Calculated properties

Ni5(SeO3)4Br2 (P-1) by r²SCAN+U -> rigidity modulus 30 GPa, Young modulus 78 GPa
Sc2RhGa (Fm-3m) by r2SCAN meta-GGA -> rigidity modulus 43 GPa, Young modulus 114 GPa
K2SrMgSb2 (Pmc2_1) by r²SCAN+rVV10 -> rigidity modulus 16 GPa, Young modulus 40 GPa
ordered ScTe0.5S0.5 (R3m) by r2SCAN meta-GGA -> rigidity modulus 55 GPa, Young modulus 137 GPa
Y2Be2GeO7 (P-421m) by r2SCAN meta-GGA -> rigidity modulus 88 GPa, Young modulus 225 GPa
chalcopyrite TlAgSe2 (I-42d) by r²SCAN+rVV10 -> rigidity modulus 11 GPa, Young modulus 30 GPa
GeSi2O6 (C2) by r2SCAN meta-GGA -> rigidity modulus 38 GPa, Young modulus 88 GPa
Sr3MgZn3 (Cmcm) by r2SCAN meta-GGA -> rigidity modulus 11 GPa, Young modulus 29 GPa
Na2Co12Si7 (P-6) by r2SCAN meta-GGA -> rigidity modulus 75 GPa, Young modulus 194 GPa
Ta4CN (C2/m) by r2SCAN meta-GGA -> rigidity modulus 139 GPa, Young modulus 358 GPa
TlNb6Se8 (P-3) by r2SCAN meta-GGA -> rigidity modulus 53 GPa, Young modulus 131 GPa
MnCo3Ge2 (P-3m1) by r2SCAN meta-GGA -> rigidity modulus 87 GPa, Young modulus 228 GPa